Computed values

We ran DFT-r2SCAN on Ca2RuGe2 (C2/m) and found that its crystal density is 5.01 g/cc, its decomposition energy (negative if stable) is 36 meV/atom, its E_coh per atom is 4.27 eV/atom and its D(EF) is 0.54 per eV per atom.

Experimentally, BP (F-43m) has a density of 2.9 g/cm³ and a cohesive energy of 984 kJ/mol (heats of formation). We ran DFT-r2SCAN on wurtzite BP and found that its crystal density is 2.97 g/cc, its decomposition energy (negative if stable) is 14 meV/atom and its E_coh per atom is 5.26 eV/atom.

When weberite-type TaSm3O7 (C2221) is calculated with r²SCAN+rVV10, the crystal density is 8.04 g/cc and the decomposition energy (negative if stable) is -31 meV/atom.

We ran r²SCAN+U on BaCr2P4O14 (P-1) and found that its crystal density is 3.54 g/cc and its decomposition energy (negative if stable) is -37 meV/atom.

We ran r²SCAN+U on CrVO3 (chromium vanadium oxide) (R3c) and found that its crystal density is 5.05 g/cc and its decomposition energy (negative if stable) is 8 meV/atom.

When Zn3BeS4 (zinc beryllium sulfide) (I-42m) is calculated with DFT-r2SCAN, the crystal density is 3.81 g/cc, the decomposition energy (negative if stable) is 12 meV/atom and the E_coh per atom is 3.53 eV/atom.

When SrY2O2 (I4/mmm) is calculated with r²SCAN+rVV10, the crystal density is 3.58 g/cc, the decomposition energy (negative if stable) is 79 meV/atom, the E_coh per atom is 5.80 eV/atom and the D(EF) is 0.39 per eV per atom.

We ran DFT-r2SCAN on HfGe (hafnium germanide) (Pnma) and found that its crystal density is 11.46 g/cc, its decomposition energy (negative if stable) is 4 meV/atom and its D(EF) is 0.173 per eV per atom.